Simulation summary

Pb3SSeTe(110) slab (#11), 7.7 Å thick by sX-LDA → theoretical energy band gap 1.52 eV
Sn6Ge12Si29P (P1) by HSE06 → theoretical largest spacing between adjacent energy levels near the Fermi level 0.661 eV, theoretical energy separation between the highest filled and lowest empty states 0.000 eV
Hf2S3(010) slab (#12), 21.2 Å thick by r2SCAN → E_surf 0.76 J/m^2
GaCo3 (#221) by SCAN+rVV10 → total magnetic moment per atom 1.09 μ_B/atom
La4BiAs2Se (P2/m) by r2SCAN → electronic density of states near the Fermi level (within about 0.4 eV) 0.316 states/eV per atom
Ag2Mg5Ca(100) slab (#71), 7.2 Å thick by r2SCAN → vacuum work function 3.39 eV
rubidium tetrabromoaurate(001) slab (#14), 8.7 Å thick by HSE06 → E_surf 0.05 J/m^2
GaInSe3 (#11), Mg_In, 1 of 8 replaced by LDA → theoretical largest spacing between adjacent energy levels near the Fermi level 0.405 eV, theoretical energy separation between the highest filled and lowest empty states 0.000 eV
MgSnPb2TeS3 (#2) by HSE06 → avg. distance from S to its 6 NNs 2.961 Å
AgCuB2Se4 (#82) by r2SCAN → volume per atom 18.1 Å³/atom
PtCoW2 (#139), W_Pt (q = 0), supercell size: 36 atoms by r2SCAN+rVV10 → electronic density of states near the Fermi level (within about 0.4 eV) 0.649 states/eV per atom
GaAlZnSe4 (#74) by B3PW91 → volume per atom 21.7 Å³/atom
GaIn6N7 (#148) by PBEsol+D3(BJ) → theoretical energy separation between the highest filled and lowest empty states 0.116 eV
CaSr2Ba3 (#6) by r2SCAN → E_form 0.03 eV per atom
CdHg3S2Te2 (R3m), neutral Hg-on-Cd antisite, 32-atom cell, from the pure elements by SG4 → E_f 0.44 eV
layered RhLiO2 by evGW0@PBEsol → theoretical largest spacing between adjacent energy levels near the Fermi level 2.859 eV, theoretical energy separation between the highest filled and lowest empty states 2.859 eV